DFT results

amorphous indium gallium zinc oxide with an atomic ratio of In:Ga:Zn = 1:4:1, Ga atom (bonded to 4 O at 1.83 to 1.89 Å) (the lower in coupling of 2 such), sample 3, generated by quenching, no defect introduced; r2SCAN meta-GGA (remark: such values missed their lab check; a learned potential made the glass); gallium-71 quadrupolar coupling C_Q -18.3 MHz; electric field gradient asymmetry parameter 0.32